First-principles data

crystal & system & functional & remark & adsorption energy (negative if bound) [eV] \\
\hline
dicobalt hexacarbonyl tert-butylacetylene adsorbed on bare Ru(0001) & coverage 0.63 per nm², intact & rev-vdW-DF2 & the same calculation in r2SCAN+rVV10 missed its lab check; partly dissociated, with a bond stretched by over 18% & -6.53 \\